Relaxed structures from a DFT study of these cases:
- an N vacancy with added 2 H near the interface of Si3N4 on the polar faces of GaN
- an N vacancy near the interface of Si3N4 on the polar faces of GaN

They can include metastable forms and reference structures, such as a clean host or a free molecule. Learned potentials proposed many of the starting structures, and made any amorphous part.

A periodic cell (Ga75H23N145Si50, charge -1), relaxed in HSE06:
293
Lattice="11.4786 0 0 -0.4415 11.4701 0 -0.2932 -0.2245 23.9293" pbc="T T T"
H 7.27 10.119 0.074
N 10.144 1.216 0.45
N 0.006 6.626 0.539
N 9.168 4.402 0.684
N 1.67 0.425 0.839
N 6.991 1.938 0.799
N 3.83 2.707 0.826
N 0.746 3.557 0.83
N 6.126 4.962 0.753
N 3.029 5.766 0.841
N 2.142 8.85 0.817
N 10.518 9.628 0.793
N 4.291 11.082 0.764
N 5.246 8.065 0.915
N 8.261 7.374 0.979
N 7.397 10.338 1.051
Ga 8.726 2.49 1.263
Ga 9.205 10.949 1.343
Ga 6.529 0.24 1.444
Ga 3.36 0.894 1.446
Ga 0.39 1.669 1.363
Ga 5.688 3.15 1.404
Ga 10.938 4.869 1.419
Ga 4.726 6.242 1.404
Ga 1.767 7.024 1.362
Ga 10.105 7.838 1.37
Ga 0.824 10.177 1.391
Ga 2.571 4.079 1.459
Ga 7.83 5.562 1.467
Ga 3.893 9.327 1.486
Ga 6.926 8.578 1.714
N 0.341 1.735 3.334
N 8.79 2.501 3.273
N 10.957 4.83 3.337
N 4.788 6.258 3.342
N 1.679 7.085 3.341
N 10.086 7.847 3.326
N 9.198 10.926 3.314
N 6.532 0.176 3.399
N 3.459 0.951 3.388
N 5.651 3.231 3.354
N 2.551 3.984 3.393
N 7.87 5.547 3.384
N 3.863 9.381 3.382
N 0.79 10.127 3.359
N 6.894 8.571 3.622
Ga 1.675 0.45 3.985
Ga 10.082 1.23 3.999
Ga 7.007 1.975 3.963
Ga 3.894 2.73 4.02
Ga 0.792 3.503 3.998
Ga 9.201 4.268 3.992
Ga 6.093 5.008 4.005
Ga 3.009 5.786 3.976
Ga -0.059 6.601 4.02
Ga 2.102 8.866 4.015
Ga 10.519 9.646 3.993
Ga 4.33 11.156 4.041
Ga 8.33 7.333 4.065
Ga 7.435 10.402 4.058
Ga 5.022 8.005 4.267
N 7.025 1.963 5.932
N 9.225 4.284 5.942
N 6.144 4.962 5.934
N 3.017 5.772 5.935
N 1.691 0.473 5.959
N 10.121 1.254 5.96
N 3.902 2.754 5.97
N 0.814 3.515 5.953
N -0.017 6.578 5.964
N 8.463 7.347 5.984
N 2.119 8.894 5.964
N 10.56 9.664 5.952
N 7.553 10.464 5.989
N 4.329 11.228 5.975
H 5.589 9.16 6.392
Ga 4.824 6.331 6.483
H 6.121 7.376 6.525
Ga 3.945 9.369 6.51
Ga 6.573 0.178 6.593
Ga 3.448 0.986 6.611
Ga 0.396 1.75 6.624
Ga 8.769 2.501 6.583
Ga 5.686 3.219 6.577
Ga 2.583 4.023 6.598
Ga 10.991 4.797 6.589
Ga 7.88 5.578 6.559
Ga 1.761 7.089 6.579
Ga 10.184 7.882 6.614
Ga 0.833 10.169 6.624
Ga 9.278 10.951 6.627
Ga 7.166 8.667 6.697
N 8.777 2.502 8.543
N 5.684 3.239 8.538
N 11.01 4.797 8.548
N 7.9 5.577 8.505
N 4.798 6.301 8.501
N 1.743 7.09 8.529
N 3.921 9.344 8.501
N 6.575 0.194 8.565
N 3.468 0.97 8.575
N 0.415 1.74 8.603
N 2.596 4.021 8.561
N 10.157 7.912 8.57
N 7.092 8.658 8.636
N 0.847 10.159 8.6
N 9.26 10.93 8.594
Ga 9.219 4.307 9.123
Ga 6.136 5.036 9.121
Ga -0.017 6.603 9.141
Ga 5.284 8.087 9.098
Ga 4.343 11.127 9.142
Ga 10.115 1.246 9.202
Ga 7.007 1.983 9.179
Ga 3.918 2.754 9.206
Ga 0.855 3.526 9.239
Ga 3.048 5.81 9.175
Ga 8.39 7.349 9.152
Ga 2.173 8.86 9.194
Ga 7.49 10.431 9.224
Ga 1.734 0.451 9.279
Ga 10.581 9.687 9.293
N 10.087 1.252 11.146
N 9.217 4.341 11.055
N 6.159 4.99 11.091
N 3.027 5.807 11.136
N -0.036 6.636 11.066
N 8.38 7.37 11.066
N 5.271 8.047 11.06
N 4.302 11.088 11.095
N 7.009 1.966 11.156
N 3.914 2.761 11.168
N 0.847 3.536 11.24
N 2.168 8.835 11.168
N 7.459 10.41 11.192
N 1.743 0.435 11.268
N 10.58 9.748 11.334
Ga 6.492 0.162 11.714
Ga 8.789 2.567 11.697
Ga 10.977 4.871 11.651
Ga 7.887 5.619 11.715
Ga 4.82 6.256 11.69
Ga 10.119 7.9 11.744
Ga 7.021 8.587 11.692
Ga 3.955 9.275 11.724
Ga 3.521 0.964 11.841
Ga 0.377 1.721 11.848
Ga 5.685 3.228 11.758
Ga 1.699 7.055 11.809
Ga 2.623 4.061 11.911
Ga 9.156 11.009 11.876
Ga 0.956 10.108 11.999
H 3.806 1.125 13.438
H 0.235 1.527 13.393
N 6.111 0.003 13.548
N 8.954 2.949 13.554
N 10.806 5.197 13.59
N 8.092 5.768 13.636
N 5.026 6.09 13.595
N 10.004 7.813 13.642
N 6.99 8.271 13.592
N 1.406 7.131 13.739
N 4.066 8.669 13.736
N 2.953 4.278 13.797
N 5.58 3.132 13.867
N 9.031 0.004 13.953
H -0.008 4.532 14.009
N 1.578 9.815 13.963
H 6.549 3.381 14.093
Si 9.164 4.569 14.079
Si 8.405 7.409 14.148
H 4.276 9.605 14.111
Si 5.502 7.6 14.186
Si -0.211 6.832 14.267
Si 4.557 4.642 14.351
H 0.458 2.651 14.463
Si 2.392 8.337 14.476
H 9.324 10.978 14.504
Si 5.593 1.332 14.565
Si 6.961 11.184 14.622
Si 8.838 1.717 14.717
N 0.56 3.392 15.16
N 7.253 1.377 15.281
Si 2.18 3.91 15.267
Si 0.901 10.589 15.257
N 1.524 0.796 15.511
N 9.214 4.32 15.746
N 10.678 10.64 15.682
N 3.367 2.736 15.841
N 4.656 0.459 15.899
N 10.106 1.833 15.913
N 5.695 7.643 15.901
N 8.468 7.852 15.858
N 6.589 10.173 15.925
N -0.389 6.781 16.018
N 4.698 4.827 16.086
Si 10.621 3.455 16.172
N 2.808 8.037 16.168
Si -0.096 0.798 16.284
Si 3.024 1.175 16.276
H 9.055 5.107 16.359
N 1.946 5.251 16.403
Si 7.037 8.585 16.434
Si 9.804 7.577 16.898
Si 4.379 7.924 16.896
N 1.29 10.02 16.897
Si 5.271 10.863 16.913
Si 4.529 3.336 16.977
H 6.402 2.039 17.054
Si 3.442 5.391 17.2
Si 0.489 5.746 17.158
Si -0.361 10.192 17.302
N 4.246 9.572 17.52
N 11.069 4.209 17.614
Si 2.513 9.155 17.596
N 5.68 2.346 17.711
H 6.809 6.049 17.839
N 2.585 1.355 17.92
N 10.301 8.908 17.939
N -0.144 0.308 18.006
N 9.398 6.428 18.092
N 4.061 6.695 18.098
N 6.84 0.116 18.172
N 3.495 3.999 18.198
N 7.08 8.766 18.15
H 2.041 0.614 18.332
N 0.597 6.742 18.591
H 8.734 2.139 18.683
Si 7.925 5.989 18.797
Si 2.671 2.726 18.935
Si 7.361 10.358 18.878
Si 10.058 3.887 19.048
Si 5.892 1.274 19.146
N 9.65 2.205 19.115
N 8.351 4.422 19.334
N 2.106 8.839 19.329
Si 10.362 0.68 19.422
Si 10.561 6.511 19.382
N 8.972 10.67 19.495
Si 10.1 9.293 19.637
Si 6.498 8.122 19.716
Si 4.273 6.272 19.819
N 4.971 -0.074 19.944
Si 1.597 7.26 19.939
N 1.3 3.027 19.964
N 3.82 2.282 20.106
N 10.924 4.973 20.075
N 5.422 4.897 20.167
N 7.49 6.854 20.246
N 2.56 5.857 20.268
N 9.882 7.772 20.322
N 4.89 7.921 20.264
N 6.636 9.75 20.315
N 6.394 2.475 20.354
Si 7.106 4.04 20.434
N 2.132 0.316 20.494
Si 1.118 4.653 20.615
N -0.031 9.884 20.581
Si 1.714 10.06 20.568
Si 3.767 0.723 20.792
Si 4.893 3.357 20.75
Si 4.775 9.736 20.796
N 10.984 0.928 21.137
Si 1.124 1.596 21.05
H -0.387 10.696 21.099
N 0.683 7.352 21.545
Si 8.678 7.364 21.477
H 0.141 8.213 21.496
N 3.132 9.886 21.656
Si 7.245 10.089 21.923
N 8.36 0.269 22.161
N 7.356 4.292 22.167
N 0.757 4.821 22.319
N 8.176 8.732 22.326
N 4.51 3.623 22.403
N 9.53 6.017 22.358
N 5.517 10.142 22.392
H 7.569 0.799 22.543
N 4.065 0.932 22.463
Si 9.797 1.245 22.518
N 1.668 2.299 22.53
N 10.11 3.021 22.525
H 5.484 6.102 22.558
Si -0.184 6.226 22.65
Si 8.957 4.386 22.843
Si 5.78 4.706 22.94
Si 3.419 2.399 23.04
Si 0.367 3.343 23.042
Si 4.043 10.824 22.953
H 1.898 8.624 23.727
H 10.148 9.388 23.706
H 5.055 7.916 23.833
H 7.882 7.357 23.909

A periodic cell (Ga75H23N145Si50, charge -1), relaxed in HSE06:
293
Lattice="11.4786 0 0 -0.4415 11.4701 0 -0.2932 -0.2245 23.9293" pbc="T T T"
H 7.252 10.359 -0.001
N 10.173 1.247 0.437
N 0.052 6.637 0.536
N 9.196 4.418 0.687
N 1.697 0.445 0.841
N 6.999 1.986 0.81
N 3.847 2.726 0.838
N 0.781 3.584 0.834
N 6.133 5.006 0.786
N 2.176 8.865 0.827
N 10.549 9.647 0.775
N 4.315 11.105 0.767
N 3.104 5.8 0.928
N 8.326 7.358 0.913
N 5.28 8.095 0.901
N 7.431 10.432 0.986
Ga 8.744 2.513 1.262
Ga 10.152 7.851 1.348
Ga 9.245 10.985 1.315
Ga 0.418 1.693 1.361
Ga 5.698 3.191 1.425
Ga 10.964 4.886 1.423
Ga 1.803 7.04 1.385
Ga 0.852 10.194 1.385
Ga 6.539 0.288 1.452
Ga 3.383 0.912 1.457
Ga 2.605 4.103 1.484
Ga 7.855 5.572 1.472
Ga 4.782 6.313 1.52
Ga 7.022 8.635 1.532
Ga 3.929 9.351 1.492
N 0.364 1.757 3.333
N 8.802 2.515 3.273
N 10.974 4.84 3.341
N 10.137 7.851 3.299
N 0.815 10.139 3.349
N 9.242 10.96 3.284
N 6.538 0.208 3.396
N 3.475 0.968 3.402
N 5.654 3.28 3.376
N 2.583 4.02 3.419
N 7.879 5.554 3.385
N 1.708 7.095 3.362
N 7.071 8.646 3.411
N 3.898 9.406 3.388
N 4.851 6.421 3.509
Ga 1.686 0.459 3.985
Ga 10.101 1.249 3.993
Ga 7.013 2.005 3.964
Ga 3.903 2.744 4.042
Ga 0.813 3.521 4.004
Ga 9.214 4.278 3.994
Ga 3.055 5.828 4.022
Ga -0.033 6.607 4.026
Ga 8.374 7.346 4.001
Ga 2.128 8.878 4.013
Ga 10.538 9.654 3.97
Ga 7.479 10.443 3.997
Ga 6.099 5.053 4.059
Ga 4.342 11.173 4.055
Ga 5.305 8.274 4.255
N 7.015 1.939 5.932
N 9.208 4.266 5.943
N 8.41 7.319 5.928
N 10.519 9.646 5.928
N 7.483 10.416 5.944
N 1.674 0.454 5.959
N 10.091 1.218 5.955
N 3.889 2.711 5.992
N 0.784 3.485 5.957
N 6.115 4.913 5.98
N 2.991 5.713 5.97
N -0.039 6.567 5.969
N 2.068 8.886 5.95
N 4.326 11.165 5.998
H 4.192 7.705 6.516
Ga 6.96 8.579 6.457
Ga 3.896 9.323 6.53
Ga 6.56 0.16 6.585
Ga 3.432 0.942 6.628
Ga 0.365 1.717 6.623
Ga 8.757 2.482 6.583
Ga 5.674 3.164 6.603
Ga 2.546 3.968 6.612
Ga 10.973 4.784 6.589
Ga 7.856 5.557 6.557
Ga 1.75 7.074 6.59
H 6.003 7.217 6.568
Ga 10.125 7.866 6.587
Ga 0.79 10.149 6.61
Ga 9.214 10.903 6.606
Ga 4.755 6.13 6.733
N 8.754 2.481 8.543
N 10.987 4.775 8.548
N 7.867 5.546 8.504
N 1.719 7.065 8.541
N 10.103 7.888 8.545
N 6.976 8.619 8.474
N 3.901 9.343 8.523
N 6.546 0.172 8.555
N 3.437 0.942 8.587
N 0.378 1.705 8.601
N 5.662 3.191 8.562
N 2.558 3.978 8.577
N 0.811 10.131 8.589
N 9.21 10.892 8.573
N 4.761 6.188 8.676
Ga 9.198 4.29 9.121
Ga -0.058 6.59 9.13
Ga 8.311 7.348 9.085
Ga 5.224 8.034 9.099
Ga 10.077 1.208 9.191
Ga 6.993 1.944 9.189
Ga 3.89 2.722 9.225
Ga 0.816 3.488 9.245
Ga 6.138 4.961 9.193
Ga 2.978 5.756 9.238
Ga 2.144 8.842 9.193
Ga 7.431 10.364 9.163
Ga 4.32 11.112 9.159
Ga 1.7 0.421 9.28
Ga 10.541 9.659 9.271
N 8.336 7.36 11.018
N 10.058 1.227 11.137
N 9.197 4.323 11.053
N 6.15 4.948 11.142
N -0.066 6.62 11.057
N 5.242 8.022 11.062
N 4.278 11.071 11.109
N 6.993 1.936 11.164
N 3.891 2.737 11.186
N 0.82 3.508 11.248
N 2.984 5.779 11.179
N 2.141 8.816 11.167
N 7.425 10.372 11.15
N 1.713 0.411 11.268
N 10.55 9.724 11.313
Ga 10.957 4.853 11.648
Ga 6.475 0.131 11.712
Ga 8.77 2.549 11.697
Ga 7.874 5.609 11.713
Ga 4.794 6.227 11.693
Ga 10.079 7.88 11.717
Ga 6.989 8.564 11.688
Ga 3.93 9.255 11.724
Ga 0.345 1.693 11.85
Ga 5.666 3.188 11.784
Ga 1.665 7.042 11.817
Ga 9.122 10.979 11.842
Ga 3.491 0.938 11.857
Ga 2.595 4.029 11.934
Ga 0.925 10.087 11.993
H 3.764 1.096 13.449
H 0.202 1.508 13.396
N 6.106 -0.005 13.552
N 8.947 2.942 13.552
N 10.796 5.19 13.588
N 8.087 5.763 13.633
N 5.012 6.08 13.601
N 9.988 7.805 13.622
N 6.978 8.262 13.588
N 1.391 7.127 13.744
N 4.054 8.659 13.736
N 2.945 4.263 13.811
N 9.022 -0.008 13.941
N 5.571 3.113 13.883
H -0.014 4.53 14.007
N 1.567 9.808 13.96
H 6.54 3.366 14.099
Si 9.156 4.562 14.077
Si 8.396 7.404 14.144
H 4.265 9.596 14.106
Si 5.491 7.59 14.186
Si -0.227 6.829 14.26
Si 4.549 4.633 14.359
H 0.454 2.653 14.466
Si 2.381 8.331 14.477
H 9.321 10.966 14.483
Si 5.601 1.323 14.578
Si 6.96 11.174 14.621
Si 8.839 1.706 14.712
N 0.556 3.39 15.166
N 7.257 1.367 15.284
Si 2.177 3.903 15.28
Si 0.904 10.593 15.253
N 1.531 0.8 15.513
N 9.206 4.318 15.745
N 10.681 10.646 15.677
N 4.661 0.461 15.909
N 10.103 1.831 15.91
N 3.367 2.737 15.859
N 5.693 7.642 15.9
N 8.466 7.85 15.854
N 6.591 10.17 15.928
N -0.394 6.781 16.012
N 4.701 4.827 16.091
Si 10.613 3.455 16.175
N 2.806 8.039 16.17
Si -0.092 0.803 16.279
Si 3.027 1.174 16.287
H 9.049 5.109 16.353
N 1.948 5.25 16.408
Si 7.036 8.582 16.433
Si 9.804 7.58 16.895
Si 4.379 7.926 16.896
N 1.294 10.025 16.895
Si 5.277 10.864 16.918
Si 4.535 3.339 16.986
H 6.41 2.045 17.059
Si 3.445 5.393 17.205
Si 0.491 5.75 17.152
Si -0.357 10.198 17.297
N 4.25 9.574 17.521
N 11.066 4.214 17.613
Si 2.516 9.161 17.595
N 5.692 2.354 17.718
H 6.817 6.049 17.847
N 2.595 1.355 17.932
N 10.305 8.914 17.932
N -0.138 0.315 18.002
N 9.404 6.432 18.091
N 4.066 6.699 18.099
N 7.088 8.768 18.148
N 6.849 0.122 18.172
N 3.504 4.005 18.207
H 2.05 0.617 18.347
N 0.608 6.75 18.582
H 8.74 2.147 18.692
Si 7.936 5.994 18.803
Si 2.683 2.731 18.943
Si 7.373 10.363 18.87
N 9.659 2.212 19.119
Si 10.068 3.894 19.054
Si 5.908 1.284 19.152
N 2.115 8.848 19.329
Si 10.374 0.688 19.42
N 8.364 4.432 19.351
Si 10.575 6.516 19.373
N 8.984 10.676 19.491
Si 10.114 9.301 19.632
Si 6.509 8.129 19.716
Si 4.283 6.281 19.821
N 4.985 -0.059 19.947
Si 1.608 7.269 19.933
N 1.31 3.035 19.967
N 3.829 2.298 20.121
N 10.941 4.982 20.074
N 5.433 4.91 20.176
N 7.506 6.866 20.249
N 2.57 5.866 20.266
N 9.905 7.778 20.312
N 4.902 7.93 20.265
N 6.646 9.759 20.309
N 6.406 2.489 20.365
N 2.147 0.326 20.503
Si 7.116 4.056 20.452
Si 1.135 4.662 20.613
N -0.018 9.897 20.576
Si 1.728 10.069 20.57
Si 3.781 0.737 20.8
Si 4.904 3.372 20.764
Si 4.792 9.75 20.796
N 10.999 0.941 21.136
Si 1.139 1.608 21.055
H -0.376 10.708 21.094
N 0.704 7.367 21.542
Si 8.704 7.38 21.467
H 0.158 8.226 21.493
N 3.152 9.899 21.659
Si 7.273 10.103 21.907
N 8.38 0.29 22.143
N 7.366 4.316 22.186
N 0.787 4.837 22.319
N 8.215 8.756 22.304
N 4.525 3.642 22.419
N 9.557 6.034 22.357
N 5.54 10.161 22.387
H 7.579 0.83 22.486
N 4.083 0.948 22.47
Si 9.817 1.268 22.511
N 1.685 2.311 22.535
N 10.132 3.044 22.521
H 5.49 6.125 22.567
Si -0.155 6.241 22.649
Si 8.977 4.405 22.846
Si 0.391 3.362 23.046
Si 5.784 4.735 22.967
Si 4.066 10.84 22.955
Si 3.436 2.412 23.051
H 1.932 8.628 23.737
H 10.181 9.406 23.686
H 7.988 7.261 23.831
H 5.002 7.871 23.812

A periodic cell (Ga75H23N145Si50, net moment 1 μB), relaxed in HSE06:
293
Lattice="11.4786 0 0 -0.4415 11.4701 0 -0.2932 -0.2245 23.9293" pbc="T T T"
N 10.175 1.236 0.44
N 0.042 6.629 0.537
N 9.191 4.404 0.683
N 7 1.971 0.817
N 3.847 2.71 0.839
N 0.766 3.566 0.832
N 6.145 4.975 0.752
N 10.56 9.638 0.791
N 4.315 11.08 0.787
N 1.698 0.43 0.863
N 3.051 5.771 0.863
N 8.338 7.34 0.894
N 5.279 8.075 0.875
N 2.191 8.858 0.859
N 7.442 10.443 0.979
Ga 8.746 2.502 1.254
Ga 10.154 7.842 1.35
Ga 9.259 10.983 1.315
Ga 0.416 1.681 1.36
Ga 5.697 3.175 1.413
Ga 10.957 4.876 1.415
Ga 4.756 6.247 1.373
Ga 1.789 7.029 1.37
Ga 7.046 8.636 1.448
Ga 0.86 10.182 1.408
Ga 6.534 0.281 1.459
Ga 3.386 0.898 1.461
Ga 2.586 4.078 1.46
Ga 7.853 5.562 1.458
Ga 3.943 9.33 1.518
N 0.364 1.741 3.336
N 8.801 2.513 3.274
N 10.969 4.837 3.337
N 4.811 6.282 3.339
N 10.127 7.852 3.309
N 7.077 8.641 3.344
N 9.25 10.95 3.288
N 6.539 0.199 3.405
N 3.489 0.933 3.413
N 5.656 3.259 3.375
N 2.569 3.988 3.4
N 7.874 5.561 3.381
N 1.702 7.091 3.357
N 0.844 10.118 3.378
N 3.966 9.326 3.461
Ga 5.341 8.03 3.927
Ga 1.69 0.452 3.995
Ga 10.1 1.247 3.993
Ga 7.017 1.999 3.963
Ga 3.902 2.727 4.031
Ga 0.8 3.509 3.997
Ga 9.21 4.279 3.985
Ga 6.101 5.029 4.021
Ga 3.018 5.793 3.971
Ga -0.044 6.604 4.021
Ga 8.366 7.355 4.005
Ga 10.549 9.651 3.978
Ga 7.482 10.438 3.972
Ga 2.148 8.853 4.052
Ga 4.361 11.146 4.077
H 5.905 7.904 5.466
N 6.996 1.998 5.935
N 9.19 4.297 5.937
N 2.931 5.74 5.931
N 10.526 9.661 5.938
N 7.488 10.48 5.923
N 1.678 0.467 5.97
N 10.088 1.246 5.956
N 3.889 2.745 5.983
N 0.771 3.501 5.952
N 6.084 5.052 5.968
N -0.075 6.591 5.967
N 8.349 7.377 5.954
N 2.116 8.895 5.994
N 4.332 11.173 6.014
H 4.408 7.833 6.459
Ga 6.555 0.211 6.602
Ga 3.432 0.974 6.635
Ga 0.364 1.734 6.631
Ga 8.751 2.508 6.587
Ga 5.661 3.243 6.599
Ga 2.527 3.986 6.606
Ga 10.961 4.799 6.592
Ga 7.862 5.591 6.563
Ga 4.66 6.195 6.625
Ga 1.703 7.093 6.599
Ga 10.102 7.891 6.604
Ga 7.015 8.72 6.553
Ga 0.796 10.162 6.63
Ga 9.229 10.938 6.608
Ga 3.873 9.413 6.715
N 8.747 2.503 8.541
N 5.654 3.238 8.55
N 10.979 4.794 8.546
N 7.866 5.57 8.501
N 1.706 7.092 8.544
N 6.979 8.624 8.508
N 6.535 0.199 8.567
N 3.432 0.974 8.59
N 0.374 1.729 8.604
N 2.558 4.016 8.566
N 4.771 6.269 8.566
N 10.098 7.909 8.555
N 3.854 9.386 8.64
N 0.796 10.155 8.603
N 9.198 10.913 8.572
Ga 9.192 4.306 9.129
Ga -0.067 6.604 9.142
Ga 8.322 7.357 9.119
Ga 5.209 8.084 9.133
Ga 10.071 1.231 9.199
Ga 6.984 1.982 9.193
Ga 3.883 2.756 9.228
Ga 0.815 3.514 9.25
Ga 6.122 5.014 9.169
Ga 2.988 5.796 9.218
Ga 7.426 10.4 9.191
Ga 4.308 11.165 9.212
Ga 1.693 0.446 9.295
Ga 2.099 8.863 9.252
Ga 10.527 9.685 9.291
N 8.333 7.376 11.037
N 10.051 1.243 11.139
N 9.188 4.341 11.055
N 6.134 4.981 11.118
N -0.071 6.635 11.064
N 5.236 8.041 11.077
N 4.27 11.101 11.142
N 6.984 1.962 11.161
N 3.886 2.759 11.182
N 0.817 3.529 11.245
N 2.992 5.802 11.159
N 2.125 8.831 11.203
N 7.416 10.393 11.162
N 1.707 0.428 11.276
N 10.54 9.743 11.326
Ga 6.47 0.16 11.731
Ga 8.764 2.566 11.702
Ga 10.949 4.868 11.657
Ga 7.864 5.622 11.721
Ga 4.789 6.248 11.712
Ga 10.079 7.896 11.736
Ga 6.986 8.582 11.707
Ga 3.92 9.278 11.747
Ga 5.658 3.215 11.783
Ga 1.66 7.05 11.831
Ga 3.477 0.967 11.882
Ga 0.339 1.712 11.854
Ga 2.594 4.052 11.933
Ga 9.115 11.001 11.868
Ga 0.914 10.106 12.023
H 0.194 1.52 13.397
H 3.736 1.123 13.465
N 6.105 0.01 13.564
N 8.94 2.948 13.554
N 10.791 5.193 13.591
N 8.079 5.768 13.636
N 5.01 6.088 13.608
N 9.987 7.809 13.633
N 6.975 8.268 13.597
N 4.05 8.667 13.746
N 2.946 4.27 13.808
N 1.39 7.124 13.751
N 9.021 -0.003 13.944
N 5.573 3.123 13.88
H -0.021 4.53 14.011
N 1.561 9.808 13.969
H 6.543 3.377 14.097
Si 9.15 4.568 14.083
H 4.258 9.601 14.128
Si 8.393 7.408 14.153
Si 5.488 7.598 14.197
Si -0.229 6.83 14.269
Si 4.549 4.637 14.366
H 0.453 2.652 14.466
Si 2.376 8.331 14.488
H 9.319 10.973 14.491
Si 5.605 1.334 14.595
Si 6.958 11.18 14.632
Si 8.838 1.715 14.719
N 0.555 3.395 15.16
N 7.261 1.373 15.298
Si 2.176 3.904 15.279
Si 0.897 10.593 15.263
N 1.523 0.799 15.516
N 9.206 4.319 15.749
N 10.674 10.643 15.683
N 4.659 0.461 15.912
N 10.104 1.833 15.911
N 3.366 2.735 15.854
N 5.689 7.641 15.908
N 8.463 7.848 15.86
N 6.587 10.168 15.932
N -0.395 6.778 16.017
N 4.7 4.823 16.096
Si 10.616 3.456 16.174
N 2.801 8.035 16.177
Si -0.097 0.8 16.287
Si 3.023 1.172 16.286
H 9.046 5.105 16.363
N 1.948 5.247 16.41
Si 7.033 8.58 16.439
Si 9.802 7.576 16.9
Si 4.374 7.922 16.904
N 1.287 10.022 16.902
Si 5.271 10.859 16.923
Si 4.532 3.333 16.989
H 6.412 2.042 17.07
Si 3.442 5.386 17.211
Si 0.491 5.745 17.156
Si -0.365 10.193 17.302
N 4.244 9.57 17.526
N 11.069 4.207 17.615
Si 2.51 9.158 17.602
N 5.685 2.345 17.723
H 6.812 6.043 17.844
N 2.591 1.348 17.931
N 10.301 8.907 17.937
N -0.143 0.309 18.007
N 9.402 6.424 18.091
N 4.063 6.691 18.105
N 6.844 0.112 18.177
N 3.5 3.995 18.211
N 7.083 8.76 18.153
H 2.044 0.608 18.342
N 0.606 6.742 18.587
H 8.742 2.136 18.684
Si 7.932 5.984 18.798
Si 2.679 2.719 18.945
Si 7.368 10.353 18.877
N 9.654 2.202 19.124
Si 10.066 3.883 19.052
Si 5.9 1.268 19.155
N 8.36 4.419 19.337
N 2.114 8.839 19.336
Si 10.368 0.678 19.423
Si 10.572 6.505 19.374
N 8.979 10.666 19.498
Si 10.11 9.29 19.637
Si 6.505 8.116 19.717
Si 4.279 6.268 19.824
Si 1.606 7.258 19.937
N 4.982 -0.08 19.957
N 1.309 3.022 19.972
N 3.826 2.277 20.121
N 10.936 4.971 20.075
N 5.432 4.893 20.178
N 7.502 6.851 20.248
N 2.567 5.853 20.27
N 9.902 7.766 20.315
N 4.899 7.915 20.272
N 6.642 9.744 20.315
N 6.404 2.469 20.364
Si 7.116 4.035 20.435
N 2.145 0.31 20.51
Si 1.131 4.651 20.612
N -0.023 9.883 20.586
Si 1.722 10.054 20.578
Si 3.779 0.718 20.806
Si 4.902 3.353 20.757
Si 4.787 9.731 20.802
N 10.997 0.928 21.139
Si 1.138 1.593 21.056
H -0.38 10.696 21.101
N 0.701 7.356 21.547
Si 8.699 7.364 21.463
H 0.154 8.214 21.497
N 3.145 9.877 21.672
Si 7.27 10.079 21.909
N 8.378 0.27 22.147
N 7.374 4.291 22.17
N 0.778 4.822 22.319
N 8.21 8.734 22.315
N 4.525 3.62 22.414
N 9.553 6.018 22.357
N 5.537 10.137 22.4
H 7.571 0.82 22.456
N 4.08 0.925 22.482
Si 9.814 1.252 22.504
N 1.682 2.294 22.54
N 10.128 3.026 22.521
H 5.497 6.103 22.558
Si -0.16 6.228 22.642
Si 8.979 4.388 22.835
Si 5.798 4.706 22.932
Si 3.434 2.394 23.048
Si 0.385 3.346 23.04
Si 4.06 10.815 22.962
H 10.209 9.4 23.701
H 8.029 7.222 23.81
H 4.979 7.915 23.786
H 1.964 8.644 23.769
H 6.981 10.229 23.917
